First-principles data

[r²SCAN] tetragonal Al2AsP(112) surface [P-4m2]: ionization energy = 5.76 eV